Simulation summary

trigonal GaAl3As3Sb [#156], neutral point defect V_As (next to 3 Al and 1 Ga), 32-atom host supercell
functional: r²SCAN+D4
remark: doubtful: the moment doesn't fit the electron count, so bands are partly filled on this k-mesh
cell spin magnetic moment: 0.889 μ_B
highest spin magnetic moment among all atomic sites: 0.095 μ_B

rhombohedral Mg3Al2Se6 [#146], neutral point defect Al_Mg, 33-atom host supercell
functional: TASK
cell spin magnetic moment: 1.004 μ_B
highest spin magnetic moment among all atomic sites: 0.223 μ_B